beta-Si3N4 (P63/m), C on Si's site next to Hf on Si's site, net spin 0 μB at charge 0 and 1 μB at charge -1; HISS + one-dimensional multiphonon theory with HSE06 coupling (remark: depends on where the coupling is taken; such values missed their lab check badly, and real capture can be far faster); σn (direct multiphonon, 300 K, q = 0) 3.1e-23 cm²
4H-silicon carbide (P63mc, no. 186), defect pair of a carbon vacancy defect and a nitrogen atom occupying a carbon lattice site, first defect on the hexagonal (h) and second on the cubic (k) C site, net magnetic moment 1 μB when the charge is 0 and 0 μB when it is -1; r²SCAN + one-dimensional multiphonon theory with HSE06 coupling (remark: from an extrapolated curve; other routes probably dominate; such values missed their lab check badly, and real capture can be far faster); direct multiphonon hole capture cross-section at 300 K, charge state -1 5.5e-20 cm²
m-hafnia, defect pair of a hydrogen interstitial defect and a tungsten atom occupying a hafnium lattice site, total magnetic moment 1 μB for q = +2 and 2 μB for q = +1, metastable configuration at q = +1; HSE06 + one-dimensional multiphonon theory (remark: the pair isn't bound at some charges; other routes probably dominate; such values missed their lab check badly, and real capture can be far faster); σn (direct multiphonon, 300 K, q = +2) 1.3e-18 cm²; σn (direct multiphonon, 150 K, q = +2) 6.2e-19 cm²; σn (direct multiphonon, 450 K, q = +2) 4.3e-18 cm²; direct multiphonon rate coefficient for electron capture at T = 300 K into the defect with initial charge q = +2 1.2e-11 cm³/s; local Arrhenius activation energy of the electron-capture cross-section σn at about 300 K, trap charge +2 before capture 0.06 eV
HfZrO4 (Pc), Y on Zr's site next to a vacancy of O, on the O site with 1 Hf + 2 Zr neighbours at a mean 2.11 Å, net spin 0 μB at charge +1 and 1 μB at charge 0; HISS + one-dimensional multiphonon theory with HSE06 coupling (remark: other routes probably dominate; such values missed their lab check badly, and real capture can be far faster); σn (direct multiphonon, 300 K, q = +1) 2.6e-15 cm²
GaN (gallium(III) nitride), defect pair of a zinc atom occupying a gallium lattice site and a beryllium atom occupying a gallium lattice site, spin magnetic moments of 1 and 0 μB in charge states +1 and 0, respectively; r²SCAN + one-dimensional multiphonon theory with HSE06 coupling (remark: one charge is never the lowest (negative U); other routes probably dominate; such values missed their lab check badly, and real capture can be far faster); σn (direct multiphonon, 300 K, q = +1) 9.4e-19 cm²
quartz (silicon dioxide) (P3221, no. 154), defect pair of an oxygen vacancy defect and a magnesium atom occupying a silicon lattice site, total magnetic moment 0 μB for q = 0 and 1 μB for q = -1, metastable configuration at q = 0; r²SCAN + one-dimensional multiphonon theory with HSE06 coupling (remark: it has rearranged away from the named sites; the carrier changes its orbital on the way; one vibration describes it poorly; from an extrapolated curve; near or past the s-wave limit, so it only shows fast capture; depends on where the coupling is taken; such values missed their lab check badly, and real capture can be far faster); σn (direct multiphonon, 300 K, q = 0) 9.5e-14 cm²
β-Ga2O3 (C2/m), Sn on Ga's site next to a vacancy of O, on the Ga site with 6 O neighbours at a mean 2.00 Å and the O site with 4 Ga neighbours at a mean 2.01 Å, net spin 1 μB at charge +2 and 0 μB at charge +1, in a metastable form at charge +2 and +1; HSE06 + one-dimensional multiphonon theory (remark: one charge is never the lowest (negative U); the pair isn't bound at some charges; the host also self-traps holes; the repulsion is overstated; such values missed their lab check badly, and real capture can be far faster); direct multiphonon hole capture cross-section at 300 K, charge state +1 2.1e-23 cm²; direct multiphonon hole capture cross-section at 450 K, charge state +1 5.4e-22 cm²; direct multiphonon hole capture coefficient at 300 K for the defect in charge state +1 1.3e-16 cm³/s; Ea(σp) near 300 K, q = +1 before capture 0.21 eV